Computed values

With r²SCAN, we obtain for CaCo$_{3}$Ga$_{2}$ (P6/mmm, no. 191) an unscreened Drude ħω_p of 3.56 eV, an unscreened plasma energy (minimum over polarisation directions) of 3.01 eV, a lowest plasmon energy of 14.71 eV, a plasmonic figure of merit −ε′/ε″ at 633 nm of 0.20, a solar absorptivity of the opaque material of 43 % and a daylight transmittance of a 10 nm film of 30 %. Calculations on Ca$_{3}$S$_{4}$Y (Cmmm, no. 65) with r²SCAN yield an ω$_{p}$ of 3.58 eV, a root-mean-square Fermi velocity of 6.99 ×10⁵ m/s, an electrical resistivity times electron MFP of 27.1 ×10⁻¹⁶ Ω m², a lowest free-carrier plasma energy of 3.33 eV, a Drude plasma energy (maximum over directions) of 3.82 eV and a ρλ product along the best axis of 24.6 ×10⁻¹⁶ Ω m². Calculations on CaPdTe (P6$_{3}$/mmc, no. 194) with r²SCAN yield an elastic modulus c$_{11}$ of 130 GPa, an elastic modulus c$_{12}$ of 94.4 GPa, an elastic modulus c$_{13}$ of 28.3 GPa, an elastic modulus c$_{33}$ of 71.7 GPa and an elastic modulus c$_{44}$ of 19.2 GPa. Calculations on SrPd2As2 (I4/mmm) with r²SCAN yield a G-modulus of 24.1 GPa, a modulus of elasticity of 65.7 GPa, a Poisson ratio of 0.36, a density ρ of 7.15 g cm⁻³, a bulk modulus under hydrostatic loading of 78.6 GPa and an A$_{U}$ of 1.7.